La2CeIr9 (space group R3m) / SCAN (remark: doubtful: it includes the strain energy of another functional's geometry) / energy of mixing ΔE_mix (reference states: LaIr3 and CeIr3, both in space group R-3m) 6.354 meV atom⁻¹